First-principles data

monoclinic ZrO2 (P2_1/c), F(O) defect, charge 0, spin 1/2, on the O site with 3 Zr at a mean 2.09 Å, about C1 symmetry, nucleus: F with 3 Zr at 2.19 to 2.28 Å and 1 O at 2.49 Å, part of the defect, 2.22 Å from the atom with the most spin by HSE06 (remark: in a test radical the isotropic part was over 25% off the all-electron value) → ¹⁹F principal hyperfine coupling constant (smallest in magnitude) 0.18 MHz, ¹⁹F principal hyperfine coupling constant (intermediate in magnitude) -0.88 MHz, ¹⁹F hyperfine A-tensor eigenvalue with the largest absolute value 19.3 MHz, core contribution to the ¹⁹F Fermi-contact hyperfine coupling -2.51 MHz
InGaZnO4 (P2/m), Li on Zn's site next to W on In's site, with its cations ordered, in its lowest form at each charge by HSE06 (remark: the supercell may bias an open shell's anisotropy; its two charges lie on unlike sites or axes; not checked against measurements) → CTL (+2/+1) referenced to the valence band edge, cell volume changed hydrostatically by -1.5% 2.233 eV, CTL (+2/+1) referenced to the valence band edge, cell volume changed hydrostatically by +1.5% 2.482 eV, CTL (+2/+1) referenced to the valence band edge, -2% in-plane biaxial strain on (001) 2.602 eV, defect level E(+2/+1) − Ev, uniaxially stressed along [100] to -1% strain 2.333 eV, defect level E(+2/+1) − Ev, uniaxially stressed along [100] to +1% strain 2.398 eV